First-principles data

With PBEsol on HSE06 geometries, we obtain for a vacancy–La defect pair (V_O–La_Al) in α-alumina (space group R3̄c) (charge +1, spin 1/2, about C1 symmetry, nucleus: Al with 5 O at 1.78 to 2.00 Å, 2.94 Å from the atom with the most spin) (remark: the sign means little, as η is near 1) a quadrupole coupling eQVzz/h of ²⁷Al of 3.87 MHz. Calculations on a Si–Sc defect pair (Si_Al–Sc_Al) in wurtzite aluminum nitride (charge 0, spin 1/2, about C1 symmetry, nucleus: Al with 4 N at 1.87 to 1.90 Å, 5.32 Å from the atom with the most spin) with DD-PBE0 on HSE06 geometries (remark: the sign means little, as η is near 1) yield a quadrupole coupling eQVzz/h of ²⁷Al of 2.08 MHz.